Calculated properties

## bilayer of MoSiGeN4 (N-Ge-N-Mo-N-Si-N from the bottom) on MoSi2N4 sliding from AbBcBbA BaAcAaB to AbBcBbA CbBaBbC stacking, atomic planes listed from the bottom, A/B/C for anions, layers strained to share one in-plane unit cell
DFT-LDA results
remark: not checked against measurements; the LDA lacks long-range dispersion
interlayer binding energy (in AbBcBbA BaAcAaB stacking): 11.97 meV/Å²

## 1L AlS (GaSe type) on polar 1L Ga2S3 (α-In2Se3 type), 1×1/1×1 commensurate cells, polar layer strained to fit, polarization directed away from AlS (GaSe type), which sits on the polar layer's sixfold face
rev-vdW-DF2 results
remark: not checked against measurements; this method probably binds layers somewhat too strongly
layer-layer binding energy: 17.17 meV Å⁻²